| Crystal | System | Functional | Remark | Result |
|---|---|---|---|---|
| bare Cu(111) | ordered monolayer of the amine C8H19N (R-NH2 → RNH2*, R = octyl) | r2SCAN+rVV10 on rev-vdW-DF2 geometries | not checked against measurements; a small difference, which magnifies errors; at one density or more, not every molecule is bonded to the surface | reaction energy per added molecule (on going from 4.55 to 5.21 per nm², negative if favourable) -0.9 eV |
| pristine TiN(100) | inhibitor layer of hexanethiol (bound by HexSH → C6H13S* + ½ H2), 1.78 nm² cell | optB88-vdW//r2SCAN+rVV10 | r2SCAN+rVV10 missed its lab check on layers' densities and losses | reaction energy per added molecule (from 0 to 0.6 per nm²) -1.72 eV; reaction energy per added molecule (from 0.6 to 1.1 per nm²) -1.97 eV; reaction energy per added molecule (from 1.1 to 1.7 per nm²) -1.95 eV; reaction energy per added molecule (from 1.7 to 2.2 per nm²) -1.97 eV; reaction energy per added molecule (from 2.2 to 3.4 per nm²) -1.65 eV; reaction energy per added molecule (from 3.4 to 3.9 per nm²) -1.66 eV |
| bare monoclinic HfO2(001) | ordered monolayer of the carboxylic acid C9H18O2 (R-COOH → RCOO* + H*, R = octyl, H* on a surface anion) | r2SCAN+rVV10 on rev-vdW-DF2 geometries | not checked against measurements; a small difference, which magnifies errors; at one density or more, includes a rearrangement of the surface | reaction energy per added molecule (on going from 2.53 to 3.79 per nm², negative if favourable) -2.7 eV |
| a-Al2O3 with a surface OH coverage of 7.2 per nm² | inhibitor layer of iodoethane (bound by EtI + H* → C2H5* + HI), 1.11 nm² cell | optB88-vdW//r2SCAN+rVV10 | r2SCAN+rVV10 missed its lab check on layers' densities and losses; one patch of a glass that a learned potential made; the full layer is unfavourable at 200 °C and 100 Pa; the slab has a lower form | reaction energy per added molecule (from 3.6 to 4.5 per nm²) 0.46 eV; reaction energy per added molecule (from 4.5 to 5.4 per nm²) 0.81 eV |
| bare Ru(0001) | ordered monolayer of the phosphonic acid C6H7O3P (R-PO(OH)2 → RPO3* + H2, R = phenyl) | optB88-vdW on rev-vdW-DF2 geometries | not checked against measurements; a small difference, which magnifies errors | reaction energy per added molecule (on going from 3.17 to 3.97 per nm², negative if favourable) -3.4 eV; reaction energy per added molecule (on going from 3.97 to 4.54 per nm², negative if favourable) -2.2 eV |
| bare W(110) | inhibitor layer of octylphosphonic acid (bound by OctPO3H2 → PC8H18O3* + ½ H2), 1.48 nm² cell | rev-vdW-DF2//r2SCAN+rVV10 | r2SCAN+rVV10 missed its lab check on layers' densities and losses | reaction energy per added molecule (from 4 to 4.7 per nm²) -2.34 eV |